At the DFT-PBE level, the (110) facet of Si in #206 (H-capped slab of thickness 11.8 Å) shows an electron affinity of 4.2 eV.

According to DFT (r2SCAN), NbWSi₄ in #65 has a formation energy of -0.4 eV/atom.